Al1 Ca3 P3 [Pnma, no. 62] | r2SCAN+rVV10 | mass density 2.53 g/cm³ | energy relative to the most stable decomposition products -30 meV/atom | cohesive energy 4.29 eV per atom